Sn2S3Te (P3m1), -3% uniaxial strain along [1-100]; LDA; density of states within about 0.2 eV of the Fermi level 0.295 states/eV per atom
monoclinic W2Nb2C3 (C2/m, no. 12); r²SCAN; density of states within about 0.2 eV of the Fermi level 0.399 states/eV per atom
hexagonal Zr3Pd2NiAl3 (P-62m, no. 189), +1% uniaxial deformation along [11-20]; TPSS; density of states within about 0.2 eV of the Fermi level 0.485 states/eV per atom
orthorhombic MnFeGe (Pmmn, no. 59); r²SCAN; density of states within about 0.2 eV of the Fermi level 0.448 states/eV per atom; spin polarisation near the Fermi level -36.62 %; largest spin moment on one atom 3.362 μB; orbital moment of the most magnetic element 0.018 μB
hexagonal ZrScGa4 (P6/mmm, no. 191); PBEsol; density of states within about 0.2 eV of the Fermi level 0.285 states/eV per atom
monoclinic Zr2InTe4 (P2/m, no. 10); WC; density of states within about 0.2 eV of the Fermi level 0.461 states/eV per atom
trigonal CoNiW2P4 (P-3m1, no. 164), +4.5% [0001]/[1-100] shear strain; r²SCAN; density of states within about 0.2 eV of the Fermi level 0.309 states/eV per atom; energy relative to the unstrained cell 13.79 meV/atom; shear stress 7.476 GPa
hexagonal Zr6NiBi2 (P-62m, no. 189); r2SCAN+rVV10; density of states within about 0.2 eV of the Fermi level 0.692 states/eV per atom
hexagonal Zr6PdSe2 (P-62m, no. 189), under an applied pressure of 5 GPa; HSE06; density of states within about 0.2 eV of the Fermi level 0.375 states/eV per atom
rhombohedral V3Cr2C2N3 (R3m, no. 160); r²SCAN (remark: doubtful: the average over energy may be far from the value at the Fermi level itself, and can even change the other way); density of states within about 0.2 eV of the Fermi level 0.585 states/eV per atom
cubic Yb3PbC (Pm-3m, no. 221); r2SCAN+rVV10; density of states within about 0.2 eV of the Fermi level 1.397 states/eV per atom
monoclinic Zr2Au4Cd3 (C2/m, no. 12); HSE06; density of states within about 0.2 eV of the Fermi level 0.341 states/eV per atom
La2Cu2AlInGa4 (Pmm2); WC+SOC; density of states within about 0.2 eV of the Fermi level 0.290 states/eV per atom
Hf3InO (Cmcm), -3% biaxial strain in the (001) plane; r²SCAN; density of states within about 0.2 eV of the Fermi level 0.411 states/eV per atom; energy relative to the unstrained cell 31.88 meV/atom; mean in-plane stress, positive in tension -10.44 GPa
α′-Ag3In (Pm-3m, no. 221), ε = +2.4% along [110], all other strain components zero; PBEsol; density of states within about 0.2 eV of the Fermi level 0.294 states/eV per atom; mean Fermi velocity 12.34 10⁵ m/s; energy relative to the unstrained cell 4.268 meV/atom; uniaxial stress, positive in tension 3.174 GPa
orthorhombic CaYCu2Ga (Imm2, no. 44); PBEsol; density of states within about 0.2 eV of the Fermi level 0.504 states/eV per atom; shear modulus (Hill average) 33.06 GPa; Young's modulus (Hill average) 86.09 GPa; Poisson's ratio (Hill average) 0.302; longitudinal speed of sound in a polycrystal 4.561 km/s; transverse speed of sound in a polycrystal 2.428 km/s
HgPbZn2Te4 (C2/m); r²SCAN; density of states within about 0.2 eV of the Fermi level 0.304 states/eV per atom
orthorhombic Cr3Au5 (Cmmm, no. 65), biaxial ε_∥ = +1.5%, (001) plane; r²SCAN (remark: not the ground state); density of states within about 0.2 eV of the Fermi level 0.463 states/eV per atom; spin polarisation near the Fermi level 33.31 %; largest spin moment on one atom 3.941 μB
cubic Mn2CoGe (F-43m, no. 216), under an applied pressure of 8 GPa; LDA; density of states within about 0.2 eV of the Fermi level 0.869 states/eV per atom; mean Fermi velocity 1.323 10⁵ m/s; spin polarisation near the Fermi level 86.32 %; largest spin moment on one atom 2.350 μB
MgCuS2 (P3m1); LDA; density of states within about 0.2 eV of the Fermi level 0.598 states/eV per atom; mean Fermi velocity 3.116 10⁵ m/s; shear modulus (Hill average) 7.37 GPa; Young's modulus (Hill average) 21.37 GPa; elastic constant C11 89.61 GPa; elastic constant C12 62.05 GPa
W3NbS7Se, isolated sheet; GFN1-xTB (tight binding); density of states within about 0.2 eV of the Fermi level 0.543 states/eV per atom
CrFe5Al4 (P4/mmm); LDA; density of states within about 0.2 eV of the Fermi level 1.032 states/eV per atom; spin polarisation near the Fermi level -31.53 %; largest spin moment on one atom 0.599 μB; magnetocrystalline anisotropy (positive for an easy axis) 0.004 meV/atom; magnetocrystalline anisotropy per volume (positive for an easy axis) 0.065 MJ/m³; orbital moment of the most magnetic element 0.018 μB
orthorhombic Cu6SiGe (Pmm2, no. 25); r²SCAN; density of states within about 0.2 eV of the Fermi level 0.261 states/eV per atom
Mo3CAs (Cmcm), +1.5% biaxial strain in the (001) plane; HSE06; density of states within about 0.2 eV of the Fermi level 0.584 states/eV per atom; energy relative to the unstrained cell 7.354 meV/atom; mean in-plane stress, positive in tension 5.409 GPa
monoclinic CoPtAl2 (P2_1, no. 4), -0.75% uniaxial deformation along [100]; PBEsol; density of states within about 0.2 eV of the Fermi level 0.661 states/eV per atom; spin polarisation near the Fermi level -18.16 %; largest spin moment on one atom 0.540 μB; energy relative to the unstrained cell 0.491 meV/atom; uniaxial stress, positive in tension -1.528 GPa
tetragonal BaLaO (P4/nmm, no. 129); AM05; density of states within about 0.2 eV of the Fermi level 1.322 states/eV per atom
monoclinic La2Ni4Sb2CN (C2/m, no. 12); rev-vdW-DF2; density of states within about 0.2 eV of the Fermi level 0.704 states/eV per atom
La2Pd2Au3 (C2/m), -0.75% biaxial strain in the (010) plane; vdW-DF-cx; density of states within about 0.2 eV of the Fermi level 0.447 states/eV per atom
monoclinic Pt7In3 (C2/m, no. 12), under an applied pressure of 10 GPa; PBEsol; density of states within about 0.2 eV of the Fermi level 0.525 states/eV per atom
monoclinic TiCrPd4 (C2/m, no. 12); r2SCAN+SOC (remark: not the ground state); density of states within about 0.2 eV of the Fermi level 0.647 states/eV per atom; largest spin moment on one atom 3.325 μB; largest orbital moment on one atom, in size 0.006 μB
UWN4 (P4/mmm); r²SCAN; density of states within about 0.2 eV of the Fermi level 0.284 states/eV per atom
monoclinic Re2MoTe6 (C2/m, no. 12), fixed Ta2MoTe6 cell; rev-vdW-DF2; density of states within about 0.2 eV of the Fermi level 0.847 states/eV per atom